Task: estimate the ωB97M-V/SMD//B3LYP-D4 result for the second transition state in the aqueous cleavage of the Si-N bond of Si(OSi(OH)3)(OH)2-NHSiH3 (a cluster model of nitride with silica on it) by F⁻ with NH4⁺ (3 further explicit waters, etchant at 1 mol/L, its parts already together, associative path; at this point: H transfer).
Answer: Si-N Wiberg bond order (bond to the leaving group) 0.56, intrinsic atomic orbital charge on the central Si 1.90 e and intrinsic atomic orbital charge on the leaving N -1.03 e

Q: What does ωB97M-V/SMD//B3LYP-D4 give for the first intermediate in the aqueous cleavage of the Si-N bond of Si(NHSiH3)(OH)2-NHSiH3 (a cluster model of silicon nitride) by HO2⁻ (keeping its O-O bond) (3 further explicit waters, etchant at 1 mol/L, associative path; at this point: adduct)?
A: The Si-N Wiberg bond order (bond to the leaving group) is 0.70, the intrinsic atomic orbital charge on the central Si is 1.77 e and the intrinsic atomic orbital charge on the leaving N is -1.17 e.